Calculated properties

Mn6N in C2/m
functional: SCAN
density of states within about 0.4 eV of the Fermi level: 1.107 states/eV per atom

Cu2C3S3 in #2, Be at the S position (Be_S) (site 1 of 3), site fraction 1/12
functional: r²SCAN
density of states within about 0.4 eV of the Fermi level: 0.166 states/eV per atom

Sr4HfTi3O11 in #6
functional: r²SCAN
density: 5.626 g/cm³
mean distance to the nearest neighbour: 2.082 Å
lattice constant a: 5.611 Å
lattice constant b: 5.596 Å
lattice constant c: 7.977 Å
β of the conventional cell: 90.02 °

La2Cu2O5 in Cm, F substituting for O (5-fold site), 1 in 20
functional: r²SCAN
remark: doubtful: the cells may be in different spin or electronic states, so their differences needn't come from the stated change
density of states within about 0.4 eV of the Fermi level: 0.175 states/eV per atom
spin polarisation near the Fermi level: -55.82 %
net spin moment of the cell: 2.999 μB
largest spin moment on one atom: 0.550 μB